Simulation summary

Task: estimate the r²SCAN+rVV10 result for RuN2O7 (P2/m) (no spin).
Answer: ρ$_{calc}$ 2.78 g/cm3 and cohesive energy 3.93 eV atom⁻¹

Q: What does r2SCAN give for Cu$_{2}$MnAl Heusler alloy?
A: The ρ$_{calc}$ is 6.74 g/cm3, the signed distance to the hull of all other phases (positive above) is -5 meV per atom, the cohesive energy is 3.88 eV atom⁻¹ and the N(E$_{F}$) is 0.30 per eV per atom.
Measurements on it find a density of 6.55 g/cm³ (bcc, 298 K).

Q: What does r2SCAN give for In$_{2}$WO$_{3}$ (Pmmm, No. 47)?
A: The ρ$_{calc}$ is 7.64 g/cm3, the signed distance to the hull of all other phases (positive above) is 136 meV per atom, the cohesive energy is 4.98 eV atom⁻¹ and the N(E$_{F}$) is 0.26 per eV per atom.

Q: What does r2SCAN give for Ba$_{3}$Mo$_{2}$As$_{4}$ (F$\bar{4}$3m, No. 216)?
A: The ρ$_{calc}$ is 4.65 g/cm3, the signed distance to the hull of all other phases (positive above) is 149 meV per atom and the cohesive energy is 4.03 eV atom⁻¹.

Task: estimate the r2SCAN result for Ba3RhAs3 (C2/m).
Answer: ρ$_{calc}$ 6.03 g/cm3, signed distance to the hull of all other phases (positive above) 169 meV per atom, cohesive energy 3.92 eV atom⁻¹ and N(E$_{F}$) 0.30 per eV per atom

Q: What does r2SCAN give for Pt$_{2}$In$_{3}$Al (Ibam, No. 72)?
A: The ρ$_{calc}$ is 10.19 g/cm3, the signed distance to the hull of all other phases (positive above) is 30 meV per atom, the cohesive energy is 4.36 eV atom⁻¹ and the N(E$_{F}$) is 0.35 per eV per atom.

Q: What does r2SCAN give for Ti$_{4}$CoNi (F$\bar{4}$3m, No. 216)?
A: The ρ$_{calc}$ is 5.83 g/cm3, the signed distance to the hull of all other phases (positive above) is 21 meV per atom, the cohesive energy is 4.94 eV atom⁻¹ and the N(E$_{F}$) is 0.86 per eV per atom.

Task: estimate the r²SCAN+U result for Al2Ti3O5 (P1).
Answer: ρ$_{calc}$ 4.57 g/cm3, signed distance to the hull of all other phases (positive above) 140 meV per atom and N(E$_{F}$) 0.09 per eV per atom

Q: What does r2SCAN give for Ta$_{2}$RhZn (P4/nmm, No. 129)?
A: The ρ$_{calc}$ is 13.91 g/cm3, the signed distance to the hull of all other phases (positive above) is 35 meV per atom, the cohesive energy is 6.06 eV atom⁻¹ and the N(E$_{F}$) is 0.58 per eV per atom.

Task: estimate the r2SCAN result for WNF (P21/c) (no spin).
Answer: ρ$_{calc}$ 9.71 g/cm3, cohesive energy 5.86 eV atom⁻¹ and N(E$_{F}$) 0.271 per eV per atom

Task: estimate the r²SCAN+U+rVV10 result for VSiF7 (P-3).
Answer: ρ$_{calc}$ 2.67 g/cm3 and signed distance to the hull of all other phases (positive above) 71 meV per atom

Task: estimate the r2SCAN result for YInN$_{2}$ (R$\bar{3}$m, No. 166).
Answer: ρ$_{calc}$ 7.08 g/cm3, signed distance to the hull of all other phases (positive above) 80 meV per atom and cohesive energy 4.97 eV atom⁻¹

Q: What does optB86b-vdW give for SiC2F8 (C2)?
A: The ρ$_{calc}$ is 2.14 g/cm3 and the signed distance to the hull of all other phases (positive above) is 404 meV per atom.

Q: What does r²SCAN+rVV10 give for TcCCl$_{7}$ (C2/m, No. 12)?
A: The ρ$_{calc}$ is 2.80 g/cm3, the signed distance to the hull of all other phases (positive above) is 9 meV per atom and the cohesive energy is 3.32 eV atom⁻¹.

Q: What does r2SCAN give for AgTaS$_{3}$ (Cc, No. 9)?
A: The ρ$_{calc}$ is 5.89 g/cm3, the signed distance to the hull of all other phases (positive above) is -10 meV per atom and the cohesive energy is 4.72 eV atom⁻¹.
Experimentally, AgTaS3 (phase not stated) has a density of 6.82 g/cm³ (orthorhombic, layered).

Q: What does r2SCAN give for bct elemental tin (I4/mmm, No. 139)?
A: The ρ$_{calc}$ is 7.22 g/cm3, the signed distance to the hull of all other phases (positive above) is 234 meV per atom, the cohesive energy is 2.99 eV atom⁻¹ and the N(E$_{F}$) is 0.50 per eV per atom.
Measurements on Sn (phase not stated) find a cohesive energy of 302 kJ/mol (heat of sublimation at 0 K, vapor pressure). Measurements on Sn (white tin, I41/amd) find a density of 7.3 g/cm³ (293 K).

Q: What does r²SCAN+U+rVV10 give for Co$_{2}$HfSnO$_{6}$ (P$\bar{3}$m1, No. 164)?
A: The ρ$_{calc}$ is 7.25 g/cm3, the signed distance to the hull of all other phases (positive above) is 220 meV per atom and the N(E$_{F}$) is 0.25 per eV per atom.

Q: What does r²SCAN+rVV10 give for La2SnO5 (Pna21)?
A: The ρ$_{calc}$ is 6.92 g/cm3, the signed distance to the hull of all other phases (positive above) is 82 meV per atom and the cohesive energy is 6.34 eV atom⁻¹.

Task: estimate the r²SCAN+rVV10 result for La$_{2}$PdAg$_{2}$Bi$_{4}$ (P4/nmm, No. 129).
Answer: ρ$_{calc}$ 10.04 g/cm3, signed distance to the hull of all other phases (positive above) 20 meV per atom, cohesive energy 3.93 eV atom⁻¹ and N(E$_{F}$) 0.46 per eV per atom

Task: estimate the r²SCAN+rVV10 result for La$_{2}$MgTe$_{4}$ (I2$_{1}$2$_{1}$2$_{1}$, No. 24) (spin-restricted).
Answer: ρ$_{calc}$ 6.11 g/cm3 and cohesive energy 4.47 eV atom⁻¹

Q: What does r²SCAN+rVV10 give for Y3CuAs2O2 (Pnma)?
A: The ρ$_{calc}$ is 5.79 g/cm3, the signed distance to the hull of all other phases (positive above) is 30 meV per atom, the cohesive energy is 6.00 eV atom⁻¹ and the N(E$_{F}$) is 0.01 per eV per atom.

Task: estimate the r²SCAN+rVV10 result for Zn$_{5}$CN$_{2}$ (P222$_{1}$, No. 17).
Answer: ρ$_{calc}$ 5.64 g/cm3, signed distance to the hull of all other phases (positive above) 36 meV per atom, cohesive energy 3.26 eV atom⁻¹ and N(E$_{F}$) 0.10 per eV per atom

Q: What does r²SCAN+U give for Mg2BeF6 (Pnma)?
A: The ρ$_{calc}$ is 3.01 g/cm3.

Task: estimate the r²SCAN+rVV10 result for TiRuS$_{3}$ (P2$_{1}$/c, No. 14).
Answer: ρ$_{calc}$ 4.92 g/cm3, signed distance to the hull of all other phases (positive above) 79 meV per atom, cohesive energy 5.26 eV atom⁻¹ and N(E$_{F}$) 0.05 per eV per atom